Computed values

* MgZrPt4Ga2 (Amm2), +3% (001) biaxial strain: r²SCAN electronic density of states near the Fermi level (within about 0.2 eV) 0.350 states/eV per atom, strain energy E_s 18.37 meV/atom, average in-plane stress (tensile positive) 5.904 GPa
* PaRu2In (Fm-3m): PBEsol bulk modulus B_0 190 GPa
* NiAg5In4 (C2/m): r²SCAN atomic volume 21 Å3/atom
* TiRuNi2Si5 (P3m1): LDA (remark: doubtful: it includes the strain energy of another functional's geometry) E_form -0.5 eV atom⁻¹
* BaSr3O3 (Imm2), -0.5% (001) biaxial strain: HSE06 theoretical min. direct gap 0.672 eV
* TiMnCo4Pb2 (P4/nmm): AM05 electronic density of states near the Fermi level (within about 0.4 eV) 0.598 states/eV per atom, spin polarization P close to the Fermi level 7.73 %, maximum local spin moment 3.340 μ_B
* sulphur (P3221): HSE06+D3 a-axis lattice constant 8.029 angstrom, cell length c 4.326 angstrom, density ρ 1.984 g/cm³, average nearest-neighbour interatomic distance 2.041 angstrom, minimum first-shell coordination distance d_min of S 2.039 angstrom, distance from sulfur to the furthest atom in its first coordination sphere 2.044 angstrom [expt.: S (octahedral (orthorhombic), Fddd): density = 2.07 g/cm³ (273 K)]
* Sr4Li4AsPBi2 (P-6m2): M05-2X theoretical min. direct gap 3.773 eV
* InSbSSe2 (P3m1), -0.5% uniaxial strain along [11-20]: r2SCAN+D3(BJ) orientationally averaged effective hole mass (harmonic average) 0.522 m_e, median optical transition energy 3.448 eV, strain energy E_s 0.114 meV/atom, stress along the uniaxial loading direction (positive for tension) -0.269 GPa
* HfPdSb (P-62m), +1% (0001) biaxial strain: HSE06 electronic density of states near the Fermi level (within about 0.2 eV) 0.636 states/eV per atom
* SnS2O8 (C2/m), under an applied pressure of 3 GPa: r2SCAN+rVV10 distance from oxygen to the furthest atom in its first coordination sphere 1.521 angstrom, ΔV/V_0 -9.058 %
* V3CuN (Pm-3m), lattice fixed to that of Co3CuN: PBEsol Voigt-Reuss-Hill Poisson ratio ν_VRH 0.338, polycrystalline longitudinal sound velocity 8.935 km/s, polycrystalline shear wave velocity 4.418 km/s, Debye temperature from elastic constants 686.2 K